BaSc2Zn2 (Cmmm) by DFT (LDA) → density of states within about 0.2 eV of the Fermi energy 1.473 states/eV per atom
CsKGe2F6 (Pm) by SevenNet-l3i5+D3(BJ) (machine-learned potential) → bulk modulus B 15 GPa
Sc2 Si1 Te1 (#166) by TPSS → density of states within about 0.2 eV of the Fermi energy 0.195 states/eV per atom, mean Fermi velocity ⟨vF⟩ 5.628 10⁵ m/s
211 MAX phase vanadium aluminium carbide, (11-20) biaxial strain, ε = -1.5% by MACE-MPA-0 (machine-learned potential) (remark: without LO-TO splitting) → top zone-centre optical mode 542 cm^-1
zinc-blende ZnTe, under uniaxial strain of +0.8% in the [111] direction by DFT-r2SCAN → static dielectric constant ε0 11 [measured: unstrained ZnTe (cubic, F-43m): static permittivity 10.4 (300 K)]
Hg1 K1 Rb1 Te1 (#216) by DFT-PBEsol → wavenumber of the lowest-lying optical phonon at the Brillouin zone centre (negative if imaginary) 36.32 cm^-1, average ε∞ 6.803, polarization-averaged long-wavelength refractive index 2.608, ne − no 0.000
Al1 Cl6 In1 (#5) by PET-MAD-S 1.6+D3(BJ) (machine-learned potential) → wavenumber of the lowest-lying optical phonon at the Brillouin zone centre (negative if imaginary) 83.09 cm^-1
GaSbTeO6 (P312) by DFT (LDA) (remark: doubtful: it relaxed to a cell whose proportions differ from the given one's by over 8%) → reciprocal of the direction-averaged inverse hole effective mass 0.674 mₑ, polycrystalline shear modulus in the Voigt-Reuss-Hill approximation 27.48 GPa, Young's modulus E in the Hill approximation 72.13 GPa, C11 202.0 GPa, C12 112.8 GPa
Cl1 I2 Rh1 (#12) by optB88-vdW → average electron effective mass 1.09 mₑ
L10 FeCo by HISS → magnetic moment per atom 2.5 Bohr magnetons per atom [measured: FeCo (Pm-3m): saturation moment per atom 2.5 μB (0 K)]
indium(II) telluride (#225) by PET-OMAD-S (machine-learned potential) → polycrystalline shear modulus in the Voigt-Reuss-Hill approximation 17.02 GPa, Young's modulus E in the Hill approximation 45.37 GPa, C11 77.61 GPa, C12 29.16 GPa, C44 13.39 GPa, Poisson's ratio from the Hill-averaged bulk and shear moduli 0.333
Cr1 Mn2 Ta2 Ti1 (#12) by PET-OMat-S (machine-learned potential) → E_form -0.2 eV per atom
Ru1 Sn1 (#221) by DFT-r2SCAN → bulk modulus B 191 GPa
As1 Li1 Sr1 (#194) by DFT-PBEsol → wavenumber of the lowest-lying optical phonon at the Brillouin zone centre (negative if imaginary) 87.09 cm^-1
Au1 Bi1 Ge1 (#156) by DFT-HSE06 → density of states within about 0.4 eV of the Fermi energy 0.393 states/eV per atom
Cu2 Pt1 Sc1 (#123), at 10 gigapascals by DFT-HSE06 (remark: without LO-TO splitting) → top zone-centre optical mode 265 cm^-1
titanium(II) fluoride (#160) by PBEsol+DMFT → long-time d-shell moment in the paramagnet (maximum over sites) 0.000 μB, maximum short-time (τ = 0) d-shell moment 1.418 μB
Nb1 Pt3 Ru6 Ta2 (#12) by SevenNet-0 (machine-learned potential) (remark: without LO-TO splitting) → top zone-centre optical mode 188 cm^-1
LiY2AuO2Te2 (P-4m2) by GW (G₀W₀@HSE06) → calculated min. direct gap 2.358 eV
Sn2SeTe (R-3m) by PET-OMAD-S (machine-learned potential) → cell volume per atom 29 Å³ per atom
HfZr2Ru3 (P4/mmm), -1.5% uniaxial strain along [001] by DFT-HSE06 → cell volume per atom 17 Å³ per atom
Mg2 O3 Zn1 (#187), (0001) biaxial strain, ε = +1% by DFT-r2SCAN → out-of-plane strain ε⊥ for the (0001) orientation -0.769 %
Cd1 Hg4 S8 Zn3 (#160) by r2SCAN+D3(BJ) → average electron effective mass 0.09 mₑ
calcium zirconium hexafluoride (#12) by DFT-r2SCAN → static dielectric constant ε0 5